DFT results

Task: estimate the r2SCAN+U result for LaMn4O(BO3)3 (Cm).
Answer: electron density-of-states effective mass 0.52 m_0, effective conduction band density of states (300 K) 9.5e+18 per cm³, spacing of the two lowest conduction bands in the spin channel of the CBM 0.77 eV, hole effective mass mh* 8.5 m_0, hole density-of-states effective mass 13 m_0 and hole effective density of states (Nv) at 300 K 1.2e+21 per cm³

Task: estimate the r²SCAN result for La2MgZrO6 (P21/c).
Answer: electron density-of-states effective mass 5.2 m_0, effective conduction band density of states (300 K) 3e+20 per cm³, E_CB2 − E_CB1 0.01 eV, hole effective mass mh* 4.3 m_0, hole density-of-states effective mass 8.5 m_0 and hole effective density of states (Nv) at 300 K 6.2e+20 per cm³